DFT results

When a surface Ta atom (bonded to 10 Ta, and to Cl and W of the adsorbate; 0.2 Å above the adsorbate-free surface's top heavy atom) beside reacted WCl5 (split into ClW (on Ta) and 4 × Cl (on Ta)) on adsorbate-free Ta (110) facet (0.81 nm⁻² coverage) is calculated with RPBE ΔSCF on r2SCAN+rVV10 geometries (remark: its lab check passed, but had no case like this; other products may be lower), the E_B(Ta 4f7/2) (E_F = 0, calibrated to one experimental line) is 22.20 eV and the Ta 4f7/2 BE shift from the substrate signal is 0.64 eV.